DFT results

| crystal | space group | case | method | EA [eV] |
|---|---|---|---|---|
| CsBH4 | F-43m | (001) surface, 14.4 Å film | rev-vdW-DF2 | 1.26 |
| CaZnAsCl | R-3m | freestanding sheet, 2 layers | r²SCAN+D3(BJ) | 3.70 |